Formula; Case; Functional; Remark; Result
α-cristobalite SiO2(101) with 4.9 single silanols per nm²; "reaction O-Sn(NMe2)3* + H2O → O-Sn(NMe2)2(OH)* + HNMe2 (co-reactant's ligand exchange; following O-H* + Sn(NMe2)4 → O-Sn(NMe2)3* + HNMe2; the grafted Sn is bonded to one O of the surface), 1.63 nm² cell"; ωB97M-V//r²SCAN+rVV10 with a CCSD(T) cluster correction; "r2SCAN+rVV10 missed its lab check on barriers; a barrierless path may exist; a lower path may exist"; "activation energy from the adsorbed state 0.40 eV; energy of the transition state above the separated reactants -0.32 eV; activation energy of the reverse reaction starting from the adsorbed products 0.36 eV; ΔE‡_overall, largest rise from any state to a subsequent one, desorption step included 0.74 eV"
(2×1) Si(100) with F on every dimer atom, one each; etch step (*Si)2(*SiF)Si• + COF2(g) → (*Si)2(*SiF)SiF + COF(g) (the dangling bond taking F from COF2), in-plane supercell area: 1.18 nm2; HSE06-D3(BJ)//r²SCAN+rVV10 with a ωB97M-V cluster correction; "r2SCAN+rVV10 missed its lab check on barriers; semilocal DFT tends to lower or remove radicals' barriers"; "activation energy from the adsorbed state 1.61 eV; ΔETS (relative to the separated reactants) 1.26 eV; Ea,rev (from the adsorbed products) 1.98 eV; max_(i<j) (Ej − Ei) along the reaction path, including desorption 1.61 eV"